Sb on Ga's site in zinc-blende GaP in F-43m (net spin 0 μB at charge 0 and 1 μB at charge -1) was studied in HISS (remark: this method missed its lab check), where its (0/-) acceptor level above the valence band equals 2.40 eV and its (0/-) acceptor level below the conduction band equals 0.14 eV.
W at the Hf position in ordered Hf0.5Zr0.5O2 in Pc, no. 7 (polar orthorhombic phase, Hf and Zr in alternate (001) planes, charge 0, spin 1, about C1 symmetry, nucleus: O with 1 Hf at 2.05 Å, 1 W at 2.12 Å and 1 Zr at 2.13 Å, 2.12 Å from the atom with the most spin) was studied in DD-PBE0 on HSE06 geometries, where its ¹⁷O isotropic hyperfine coupling constant equals 0.52 MHz, its anisotropic ¹⁷O hyperfine coupling constant b (A∥ = a + 2b) equals 1.81 MHz, its ¹⁷O quadrupolar coupling constant CQ equals 2.41 MHz and its spin density integrated over the atom's Voronoi cell equals 0.058 electrons.
solid Pd(C11H11N2)(hfac) (C11H11N2 has SMILES Cc1cc(C)c(-c2ccccn2)[n-]1) (molecular crystal, space group P21/c, 4 formula units per primitive cell, an ordered model of a disordered crystal) was studied in rev-vdW-DF2, where its mass density equals 1.983 g/cm^3 and its length of the crystallographic unique axis equals 21.394 Å.
Within DFT-PBEsol, the band of the bend of OH bonded to two Hf (the 2nd highest in wavenumber of 4 such; one mode per cell) at the reacting site after the step O-H* + MoO2Cl2 → O-MoO2Cl* + HCl on hydroxylated monoclinic HfO2(001), with 7.6 bridging OH per nm² (1.1 nm² cell) (remark: not checked against measurements; the product may have lower forms; rough, from few k-points) is found to have an IR intensity per cell summed over both in-plane directions of 140 km/mol.
Within harmonic transition-state theory on optB88-vdW//rev-vdW-DF2, the reaction Si3H8* → SiH3SiH2SiH2* + H* on Si-terminated tetragonal MoSi2(112) precovered with 3.6 (Cp) per nm² (1.65 nm² cell) (remark: the same calculation in rev-vdW-DF2 missed its lab check on clean surfaces' barriers; the layer rearranges into a higher form than its reference, and a lower one may exist; the search may have missed a lower arrangement of the layer) is found to have a log10 kf(200 °C) in s⁻¹ of 0.3, a log10 kf(300 °C) in s⁻¹ of 2.3, a log10 kf(400 °C) in s⁻¹ of 3.7, a log₁₀(k_−1/s⁻¹), reverse step, per site with θ = 1 for each reacting adsorbate, T = 300 °C of 3.4 and a log10 of the reactive sticking coefficient at 300 °C, neglecting site blocking by the layer of -10.0.
Mo at the Sn position in cassiterite (SnO2) (in its lowest form at each charge) was studied in DFT-r2SCAN (remark: the supercell may bias an open shell's anisotropy; not checked against measurements), where its lowest eigenvalue of the elastic dipole tensor in charge state +1, with the Fermi level at the VBM (positive for lattice expansion) equals -6.8 eV, its P2 (principal elastic dipole components ordered P1 ≤ P2 ≤ P3, positive = expansive), q = +1, EF = E_VBM equals -4.4 eV and its elastic dipole tensor, max. principal value (q = +1, EF at VBM, > 0 for expansion) equals -3.4 eV.
An O atom (bonded to 3 In; 3.70 Å from the defect) at an O vacancy holding two H (charge 0; as two H on metals; the missing O was bonded to 4 In; nearest metals In at 1.9 Å, In at 2.1 Å, In at 2.4 Å, In at 2.6 Å and In at 3.4 Å) in a-InZnO (In:Zn = 2:1) was studied in DFT-r2SCAN (remark: not checked against measurements; a learned potential made the glass; with the core hole its sign may differ), where its O 1s BE shift (initial state only) vs. mean O BE of the defect-free film equals -0.16 eV and its O 1s binding energy shift without final-state effects, relative to the same atom in the absence of the defect equals 0.15 eV.
Mo on Hf's site in HfB2 in P6/mmm was studied in PBEsol on r²SCAN geometries (remark: not checked against measurements; may not be converged with the cell's size), where its dissolution energy of Mo with elemental bulk Mo and Hf as reference states equals 2.40 eV.
Within ωB97M-V//r²SCAN+rVV10, the reaction O-H* + AlMe2(OiPr) → O-AlMe(OiPr)* + CH4 (first ligand exchange) on hydroxylated monoclinic ZrO2 (-111) with terminal OH, bridging OH and H2O densities of 2.3, 2.3 and 2.3 nm⁻² respectively (1.33 nm² cell) (remark: not checked against measurements; other bonds change too) is found to have an adsorption energy prior to reaction, negative for binding of -2.57 eV.
Within r²SCAN+rVV10, a 2-atom Au cluster on bare InP(110) (lowest form found, unreacted with the surface) (remark: this method missed its lab check) is found to have an Eb = [n E_adatom/slab − E_cluster/slab − (n − 1) E_slab]/n of 0.55 eV, a dissociation energy for loss of one atom as an isolated adatom of 1.10 eV, an energy per atom relative to the bulk metal of 0.65 eV and a cluster binding energy per atom with respect to atoms in vacuum (> 0 if bound) of 3.16 eV.
Within HSE06 ΔSCF on r²SCAN+rVV10 geometries, a C atom (in CH3; bonded to 3 H, and to Si of the surface) of reacted GaMe3 (split into C2H6Ga (on Ge) and CH3 (on Si)) on bare Si0.5Ge0.5(100) in the p(2×2) buckled-dimer reconstruction (coverage 0.82 per nm²) (remark: not checked against measurements; one random arrangement of the alloy; other products may be lower) is found to have a chemical shift ΔEb of the C 1s core level relative to C with 3 H and one Ga as bonded neighbours in an isolated Ga(CH3)3 molecule of -0.81 eV.
the aqueous cleavage of the Ge-O bond of Ge(OGeH3)2(OH)-OGeH3 (a cluster model of GeO2) by HF with H3O⁺ (3 further explicit waters, etchant at 1 mol/L, its parts already together, associative path) was studied in B3LYP-D4/C-PCM (remark: this method missed its lab check), where its G(top) − G(bottom) at 25 °C for the two points that set the ωB97M-V barrier equals 23.2 kJ mol⁻¹.
Ir at the Ge position in cristobalite-like GeSe2 in I-42d, no. 122 was studied in DD-RSH-CAM, where its closest iridium–selenium distance, charge state -3 equals 2.37 Å and its Ir displacement from the ideal lattice site, charge state -3 equals 0.58 Å.
Within DFT-r2SCAN, hexagonal MoP in P-6m2, no. 187 (WC-type structure, in shear on (0001) along [2-1-10], other stresses relaxed) is found to have a lowest Christoffel eigenvalue ρv² over all propagation directions at 14% shear strain of 93.6 GPa and a lowest Christoffel eigenvalue ρv² over all propagation directions at 21% shear strain of 6.9 GPa.
A (110) slab of cubic SrO in Fm-3m, no. 225 (16.4 Å slab, relaxed in the 1×1 cell, cut between atomic planes 1.82 Å apart, with Sr and O outermost on both sides, for the O atom 1.60 Å below the outermost atom) was studied in DFT-r2SCAN, where its atomic displacement along the outward surface normal from the bulk-truncated position equals 0.11 Å, its lateral atomic relaxation from the bulk-truncated position equals 0.00 Å, its Bader charge equals -1.50 e and its nearest O–Sr separation equals 2.429 Å.
Within DFT-r2SCAN, a Ga atom (neighbours O at 1.83, 1.83, 1.83 and 1.93 Å; nearest metal Ga at 2.90 Å; 2.41 Å from the defect) at interstitial H (charge +1; as a hydroxyl; nearest metals Ga at 2.4 Å, Zn at 2.5 Å, Ga at 2.7 Å, Zn at 2.8 Å and In at 2.9 Å) in amorphous phase of In-Ga-Zn-O with 1:1:2 cation stoichiometry (remark: not checked against measurements; a learned potential made the glass; without the cell's charged background, about 0.2 eV higher per unit of positive charge; with the core hole its sign may differ) is found to have a Ga 1s BE shift (initial state only) vs. mean Ga BE of the defect-free film of 0.54 eV and a Ga 1s binding energy shift without final-state effects, relative to the same atom in the absence of the defect of 0.70 eV.
Within r²SCAN+rVV10, the band of the Si-N stretch of N bonded to two C and Si (mixed with the skeletal bend at Si bonded to two C, N and O; skeletal bend at N bonded to two C and Si; one mode per cell) at the reacting site after the step O-H* + SiMe3(NC4H8) → O-SiMe2(NC4H8)* + CH4 on amorphous SiO2 with 4.1 OH/nm² (1.5 nm² cell) (remark: such values missed their lab check in r2SCAN+rVV10; one small patch, and a learned potential made the glass; the product may have lower forms; less sure, as it couples to atoms that were held) is found to have a vibrational frequency in the harmonic approximation of 477 cm⁻¹ and a ν̃_harm with H replaced by ²H of 426 cm⁻¹.
Within DFT-HSE06, a Zr atom (bonded to 6 O at 2.04 to 2.26 Å; 2.3 Å from the defect's centre; 4.0 Å into the orthorhombic Hf0.5Zr0.5O2 from the interface) at an O vacancy (charge +2; 4.5 Å into the orthorhombic Hf0.5Zr0.5O2 from the interface) in a stack of (100)-oriented orthorhombic Hf0.5Zr0.5O2 on amorphous SiO2 (remark: one small model of the interface; the alloy is an ordered stand-in) is found to have a ground-state intrinsic atomic orbital (IAO) charge on the zirconium atom of 1.60 e.
Within HSE06-D3(BJ)//r²SCAN+rVV10, the reaction BH2* → BH* + H* (decomposition of an adsorbed fragment; the group's H moves to a surface C atom that is bonded to its site) at two bonded surface atoms (C-BH2 and bare C) on otherwise H-covered diamond(110) surface (1.07 nm² cell) (remark: not checked against measurements; other bonds change too; the surface rearranged as it relaxed) is found to have a ΔE of 0.14 eV.
wz-Al0.75Sc0.25N:Mg,Si with 4.17% Mg and 4.17% Si as percentages of all cation sites (stress-free, one quasi-random Al32Sc12Si2Mg2N48 cell, lowest unconstrained path found for polarization reversal in 48 formula units) was studied in HSE06 on r²SCAN+rVV10 geometries (remark: not checked against measurements), where its energy barrier to polarisation reversal, ΔEb equals 73.9 meV per formula unit.
An O atom (bonded to 4 Ga; 2.27 Å from the defect) at an O vacancy (charge +2; the missing O was bonded to 1 In and 2 Ga; nearest metals Ga at 2.3 Å, Ga at 2.4 Å, In at 2.6 Å, Zn at 2.8 Å and Ga at 3.1 Å) in amorphous In-Ga-Zn oxide (In:Ga:Zn = 2:3:1) was studied in DFT-r2SCAN (remark: such values missed their lab check; a learned potential made the glass; includes a lasting rearrangement of the glass), where its ¹⁷O quadrupolar coupling constant C_Q equals 3.91 MHz and its asymmetry ηQ of the quadrupole coupling tensor equals 0.56.
Ca at the Ga position complexed with As at the N position in wurtzite GaN in P63mc, no. 186 (charge 0, spin 1/2, about C3v symmetry, nucleus: Ca with 4 N at 2.19 to 2.50 Å and 1 As at 2.63 Å, part of the defect, 2.63 Å from the atom with the most spin) was studied in DFT-HSE06, where its eQV_zz/h for ⁴³Ca equals -6.95 MHz, its asymmetry of the EFG tensor equals 0.00, its spin density integrated over the atom's Voronoi cell equals 0.092 electrons, its net s-electron spin within the atom's projector augmented-wave sphere equals 0.009 electrons, its p-projected spin magnetization within the atom's PAW sphere equals 0.010 electrons and its d-projected spin magnetization within the atom's PAW sphere equals 0.038 electrons.
Cd at the Mo position in 2H-MoSe2 (in the growth that favours it most, with chemical potentials relative to the elements of -1.45 eV for Cd and -2.27 eV for Mo) was studied in r²SCAN+rVV10 with HSE06 band edges (remark: not checked against measurements), where its formation energy in the +1 charge state with the Fermi level at the valence band maximum equals 3.96 eV, its formation energy in the 0 charge state with the Fermi level at the valence band maximum equals 4.10 eV, its formation energy in the -1 charge state with the Fermi level at the valence band maximum equals 4.40 eV, its formation energy in the -2 charge state with the Fermi level at the valence band maximum equals 5.45 eV, its formation energy in the -3 charge state with the Fermi level at the valence band maximum equals 6.91 eV and its formation energy with the Fermi level at midgap equals 3.70 eV.
the precursor complex in the gas-phase ligand metathesis of GaH(C2H5)2 with BH3 giving GaH2(C2H5) and BH2CH2CH3 (singlet) was studied in ωB97X-D3(BJ), where its separation of the boron and carbon atoms between which the reaction forms a bond equals 3.52 Å and its Mayer bond order for the boron–carbon bond established in the course of the reaction equals 0.00.
A Zn atom (neighbours O at 1.94 and 2.13 Å; H at 1.70 Å; nearest metal Zn at 2.43 Å; 1.61 Å from the defect) at an O vacancy with one H 2.4 Å away (charge -1; as H on metal; the missing O was bonded to 4 Zn; the metals nearest to the vacant site are Zn at 1.6 Å, Zn at 1.6 Å, Zn at 1.8 Å, Zn at 2.3 Å and Zn at 3.2 Å) in a-GaZnO (Ga:Zn = 1:5) was studied in DFT-r2SCAN (remark: such values missed their lab check; a learned potential made the glass; the structure isn't a minimum in HSE06; it may ionize in a larger cell; metals trap two of the electrons, and in HSE06 such forms are almost never as stable as charge +1), where its C_Q(⁶⁷Zn) equals 15.8 MHz and its asymmetry ηQ of the quadrupole coupling tensor equals 0.64.
Within DFT-PBEsol, Mn on Ti's site next to a vacancy of Ti in alpha-Ti in P63/mmc (in the lowest form on its migration path) (remark: a rival form or path lies close; this method missed its lab check) is found to have a lowest principal value of the force dipole tensor (positive when it dilates the crystal) of -11.1 eV, a median of the three elastic dipole tensor eigenvalues (positive when the crystal tends to expand) of -9.0 eV and a P1 (elastic dipole principal values ordered P1 ≥ P2 ≥ P3, positive for dilatation of the crystal) of -7.0 eV.
Within PBEsol ΔSCF on r²SCAN+rVV10 geometries, an F atom (bonded to In of the surface) of the adsorbed product of the step WF6 → WF5* + F* on clean (110) surface of InAs (coverage 0.64 per nm²) (remark: not checked against measurements; the product may have lower forms) is found to have a F 1s binding energy shift relative to F bonded to W in gas-phase WF6 of -6.03 eV.
Within LAK on r²SCAN geometries, an O atom (bonded to 3 Ga at 1.83 to 2.01 Å) (the 2nd highest in coupling of 5 such) in amorphous Ga2O3 (defect-free, quenched sample 6) (remark: such values missed their lab check; a learned potential made the glass) is found to have a ¹⁷O quadrupolar coupling constant C_Q of 5.85 MHz.
Within DFT-r2SCAN, an H atom (of a hydroxyl; nearest O at 0.975 and 2.26 Å; its O has Ga at 1.88 Å (which has 4 O), In at 2.21 Å (5 O)) at interstitial H (charge -1; as a hydroxyl; nearest metals Ga at 2.4 Å, Ga at 2.5 Å, Ga at 2.8 Å, In at 2.9 Å and In at 3.2 Å) in a-InGaO (In:Ga = 1:2) (remark: such values missed their lab check, which had only other elements; a learned potential made the glass; metals trap two of the electrons, and in HSE06 such forms are almost never as stable as charge +1; includes a lasting rearrangement of the glass) is found to have a quadrupolar coupling C_Q(²H) of 0.266 MHz and an asymmetry ηQ of the quadrupole coupling tensor of 0.07.
the dissociation of adsorbed CH3N to adsorbed CH3 and N on Sc/Si-terminated ScSi(010) (unit cell with c < a < b) was studied in harmonic transition-state theory on optB88-vdW//rev-vdW-DF2 (remark: the same calculation in rev-vdW-DF2 missed its lab check on barriers), where its log10 kf(200 °C) in s⁻¹ equals -1.1, its log10 kf(300 °C) in s⁻¹ equals 1.5, its log10 kf(400 °C) in s⁻¹ equals 3.4 and its log₁₀(k_−1/s⁻¹), reverse step, per site with θ = 1 for each reacting adsorbate, T = 300 °C equals -4.5.
Within r²SCAN+rVV10, antipolar orthorhombic (Pbca) HfO2 with Ti on 6.25% of the cation sites (clamped to the polar phase's (111) plane at -2% biaxial strain, in its own lowest orientation, one quasi-random Hf30Ti2O64 cell) is found to have an ECN(Ti) of 6.4, a d_mean(Ti), bond length of 2.029 Å, an ECN(Hf) of 6.8, a d_mean(Hf), bond length of 2.118 Å, an ECN(O) of 3.4 and a d_mean(O), bond length of 2.109 Å.
Within DFT-PBEsol, antipolar orthorhombic Pbca Hf0.5Zr0.5O2 with a barium cation fraction of 3.12% and a compensating oxygen-vacancy concentration of 1.56% of O sites (clamped to the polar phase's (001) plane at 0% biaxial strain, in its own lowest orientation, one quasi-random Zr16Hf15BaO63 cell) (remark: not checked against measurements) is found to have an energy above the polar Pca2_1 film of -13.4 meV per formula unit.